DFT results

Calculations on an O vacancy holding one H (charge 0; as H on metal; the missing O was bonded to 2 In and 1 Zn; nearest metals In at 1.8 Å, In at 1.9 Å, Zn at 2.2 Å, Zn at 2.5 Å and In at 3.5 Å) in reduced-density amorphous InGaZnO4 (ρ = 5.24 g cm⁻³) with LAK on r2SCAN geometries (remark: not checked against measurements; a learned potential made the glass; this form is never the stable one in HSE06) yield an RMS field spread σB of the whole In, Ga and H EPR hyperfine pattern about its center of gravity of 285.2 mT, a second-moment width √M2 of the full In, Ga and H ESR hyperfine envelope omitting the nucleus with the largest share of M2 of 56.8 mT and a spin PR (fraction of the ~170-atom supercell) of 0.053.
Calculations on an O vacancy holding two H (charge +1; as two H on metals; the missing O was bonded to 1 In and 3 Zn; nearest metals Zn at 1.7 Å, In at 1.9 Å, Zn at 2.2 Å, Zn at 2.7 Å and In at 3.2 Å) in a-In-Zn-O (cation ratio In:Zn = 1:2) with r2SCAN (remark: not checked against measurements; a learned potential made the glass; this form is never the stable one in HSE06) yield an RMS field spread σB of the whole In, Ga and H EPR hyperfine pattern about its center of gravity of 24.5 mT, a second-moment width √M2 of the full In, Ga and H ESR hyperfine envelope omitting the nucleus with the largest share of M2 of 12.3 mT and a spin PR (fraction of the ~160-atom supercell) of 0.078.
With LAK on r2SCAN geometries, we obtain for an O vacancy (charge +1; the missing O was bonded to 1 Ga and 3 Zn; nearest metals Ga at 1.8 Å, Zn at 2.1 Å, Zn at 2.7 Å, Ga at 2.8 Å and Zn at 3.1 Å) in a-Ga-Zn-O (cation ratio Ga:Zn = 1:1) (remark: not checked against measurements; a learned potential made the glass; this form is never the stable one in HSE06) an RMS field spread σB of the whole In, Ga and H EPR hyperfine pattern about its center of gravity of 121.5 mT, a second-moment width √M2 of the full In, Ga and H ESR hyperfine envelope omitting the nucleus with the largest share of M2 of 4.2 mT and a spin PR (fraction of the ~160-atom supercell) of 0.029.
With r2SCAN, we obtain for an O vacancy (charge +1; the missing O was bonded to 3 Ga; nearest metals Ga at 1.8 Å, Ga at 1.9 Å, Ga at 2.1 Å, Zn at 2.7 Å and Ga at 3.6 Å) in amorphous InGaZnO_x (In/Ga/Zn molar ratio 1/2/1) (remark: not checked against measurements; a learned potential made the glass; this form is never the stable one in HSE06) an RMS field spread σB of the whole In, Ga and H EPR hyperfine pattern about its center of gravity of 109.0 mT, a second-moment width √M2 of the full In, Ga and H ESR hyperfine envelope omitting the nucleus with the largest share of M2 of 7.9 mT and a spin PR (fraction of the ~170-atom supercell) of 0.030.
With r2SCAN, we obtain for an O vacancy holding one H (charge 0; as H on metal; the missing O was bonded to 3 Ga; nearest metals Ga at 1.7 Å, Ga at 1.9 Å, Ga at 2.2 Å, Zn at 3.1 Å and Ga at 3.1 Å) in a-Ga-Zn-O (cation ratio Ga:Zn = 2:1) (remark: not checked against measurements; a learned potential made the glass; this form is never the stable one in HSE06) an RMS field spread σB of the whole In, Ga and H EPR hyperfine pattern about its center of gravity of 99.9 mT, a second-moment width √M2 of the full In, Ga and H ESR hyperfine envelope omitting the nucleus with the largest share of M2 of 18.3 mT and a spin PR (fraction of the ~170-atom supercell) of 0.038.
Calculations on an O vacancy holding one H (charge 0; as H on metal; the missing O was bonded to 3 Ga; nearest metals Ga at 1.8 Å, Ga at 2.0 Å, Ga at 2.6 Å, Ga at 2.7 Å and Ga at 3.0 Å) in Ga2O3 (amorphous) with r2SCAN (remark: not checked against measurements; a learned potential made the glass; it may ionize in a larger cell; this form is never the stable one in HSE06) yield an RMS field spread σB of the whole In, Ga and H EPR hyperfine pattern about its center of gravity of 110.9 mT, a second-moment width √M2 of the full In, Ga and H ESR hyperfine envelope omitting the nucleus with the largest share of M2 of 16.8 mT and a spin PR (fraction of the ~180-atom supercell) of 0.038.
With HSE06 on r2SCAN geometries, we obtain for an O vacancy (charge +1; the missing O was bonded to 1 Ga and 3 Zn; nearest metals Ga at 1.7 Å, Zn at 2.1 Å, Zn at 2.4 Å, Zn at 2.7 Å and Zn at 3.3 Å) in amorphous InGaZnO_x (In/Ga/Zn molar ratio 1/3/6) (remark: not checked against measurements; a learned potential made the glass; this form is never the stable one in HSE06) an RMS field spread σB of the whole In, Ga and H EPR hyperfine pattern about its center of gravity of 116.7 mT, a second-moment width √M2 of the full In, Ga and H ESR hyperfine envelope omitting the nucleus with the largest share of M2 of 14.3 mT and a spin PR (fraction of the ~150-atom supercell) of 0.033.
Calculations on an O vacancy (charge +1; the missing O was bonded to 2 In and 2 Ga; nearest metals In at 2.0 Å, In at 2.4 Å, Ga at 2.4 Å, Ga at 2.7 Å and Zn at 3.1 Å) in amorphous In-Ga-Zn oxide (In:Ga:Zn = 2:3:1) with r2SCAN (remark: not checked against measurements; a learned potential made the glass; it may ionize in a larger cell; this form is never the stable one in HSE06) yield an RMS field spread σB of the whole In, Ga and H EPR hyperfine pattern about its center of gravity of 322.4 mT, a second-moment width √M2 of the full In, Ga and H ESR hyperfine envelope omitting the nucleus with the largest share of M2 of 53.3 mT and a spin PR (fraction of the ~170-atom supercell) of 0.062.
Calculations on an O vacancy (charge +1; the missing O was bonded to 1 Ga and 2 Zn; nearest metals Zn at 1.4 Å, Ga at 1.8 Å, Zn at 3.0 Å, Zn at 3.3 Å and Ga at 3.4 Å) in a-Ga-Zn-O (cation ratio Ga:Zn = 1:2) with LAK on r2SCAN geometries (remark: not checked against measurements; a learned potential made the glass; this form is never the stable one in HSE06) yield an RMS field spread σB of the whole In, Ga and H EPR hyperfine pattern about its center of gravity of 80.2 mT, a second-moment width √M2 of the full In, Ga and H ESR hyperfine envelope omitting the nucleus with the largest share of M2 of 0.9 mT and a spin PR (fraction of the ~160-atom supercell) of 0.041.
With r2SCAN, we obtain for interstitial H (charge 0; as H on metal; nearest metals Zn at 1.8 Å, In at 2.4 Å, Ga at 2.7 Å, In at 3.0 Å and Ga at 3.1 Å) in amorphous InGaZnO_x (In/Ga/Zn molar ratio 10/1/1) (remark: not checked against measurements; a learned potential made the glass; this form is never the stable one in HSE06) an RMS field spread σB of the whole In, Ga and H EPR hyperfine pattern about its center of gravity of 22.5 mT, a second-moment width √M2 of the full In, Ga and H ESR hyperfine envelope omitting the nucleus with the largest share of M2 of 12.8 mT and a spin PR (fraction of the ~180-atom supercell) of 0.028.
Calculations on an O vacancy (charge +1) in amorphous In-Zn oxide (In:Zn = 1:3) with r2SCAN (remark: not checked against measurements; a learned potential made the glass; such forms are almost never the stable ones; most sites may ionize in a larger cell; some sites ionize in HSE06) yield a SD of the complete ESR hyperfine pattern from In, Ga and H (16-site average) of 136.6 mT, a minimum standard deviation of the full EPR spectrum due to In, Ga and H hyperfine coupling among 16 sites of 12.7 mT, a SD of the complete ESR hyperfine pattern from In, Ga and H (maximum of 16 sites) of 410.9 mT and a 1σ variation in the total rms hyperfine broadening of the ESR spectrum by In, Ga and H nuclei over 16 sites of 145.1 mT.
Calculations on an O vacancy (charge +1; the missing O was bonded to 2 Ga and 1 Zn; nearest metals Ga at 1.6 Å, Zn at 1.8 Å, Ga at 2.0 Å, Ga at 3.3 Å and Ga at 3.4 Å) in amorphous In-Ga-Zn oxide (In:Ga:Zn = 1:1:4) with r2SCAN (remark: not checked against measurements; a learned potential made the glass; it may ionize in a larger cell; this form is never the stable one in HSE06) yield an RMS field spread σB of the whole In, Ga and H EPR hyperfine pattern about its center of gravity of 66.3 mT, a second-moment width √M2 of the full In, Ga and H ESR hyperfine envelope omitting the nucleus with the largest share of M2 of 39.2 mT and a spin PR (fraction of the ~160-atom supercell) of 0.072.
Calculations on an O vacancy (charge +1; the missing O was bonded to 3 Ga; nearest metals Ga at 1.7 Å, Ga at 1.9 Å, Ga at 2.6 Å, Zn at 3.4 Å and Ga at 3.4 Å) in amorphous InGaZnO_x (In/Ga/Zn molar ratio 1/4/1) with HSE06 on r2SCAN geometries (remark: not checked against measurements; a learned potential made the glass; this form is never the stable one in HSE06) yield an RMS field spread σB of the whole In, Ga and H EPR hyperfine pattern about its center of gravity of 59.8 mT, a second-moment width √M2 of the full In, Ga and H ESR hyperfine envelope omitting the nucleus with the largest share of M2 of 23.1 mT and a spin PR (fraction of the ~170-atom supercell) of 0.037.
Calculations on an O vacancy (charge +1; the missing O was bonded to 3 In and 1 Zn; nearest metals Zn at 1.8 Å, In at 2.1 Å, In at 2.2 Å, In at 2.8 Å and Zn at 3.0 Å) in amorphous InGaZnO_x (In/Ga/Zn molar ratio 5/1/3) with LAK on r2SCAN geometries (remark: not checked against measurements; a learned potential made the glass; it may ionize in a larger cell; this form is never the stable one in HSE06) yield an RMS field spread σB of the whole In, Ga and H EPR hyperfine pattern about its center of gravity of 151.5 mT, a second-moment width √M2 of the full In, Ga and H ESR hyperfine envelope omitting the nucleus with the largest share of M2 of 34.6 mT and a spin PR (fraction of the ~170-atom supercell) of 0.090.
Calculations on an O vacancy holding one H (charge 0; with one electron trapped on metals) in amorphous InGaZnO_x (In/Ga/Zn molar ratio 2/1/1) with r2SCAN (remark: not checked against measurements; a learned potential made the glass; such forms are almost never the stable ones; some sites may ionize in a larger cell; some sites ionize in HSE06) yield a SD of the complete ESR hyperfine pattern from In, Ga and H (4-site average) of 130.8 mT, a minimum standard deviation of the full EPR spectrum due to In, Ga and H hyperfine coupling among 4 sites of 42.9 mT, a SD of the complete ESR hyperfine pattern from In, Ga and H (maximum of 4 sites) of 257.2 mT and a 1σ variation in the total rms hyperfine broadening of the ESR spectrum by In, Ga and H nuclei over 4 sites of 90.3 mT.
Calculations on interstitial H (charge 0; as H on metal; nearest metals Zn at 1.8 Å, Zn at 2.3 Å, Zn at 2.3 Å, Ga at 2.3 Å and Ga at 2.5 Å) in amorphous InGaZnO_x (In/Ga/Zn molar ratio 4/1/1) with r2SCAN (remark: not checked against measurements; a learned potential made the glass; the structure isn't a minimum in HSE06; this form is never the stable one in HSE06) yield an RMS field spread σB of the whole In, Ga and H EPR hyperfine pattern about its center of gravity of 16.7 mT, a second-moment width √M2 of the full In, Ga and H ESR hyperfine envelope omitting the nucleus with the largest share of M2 of 3.3 mT and a spin PR (fraction of the ~170-atom supercell) of 0.034.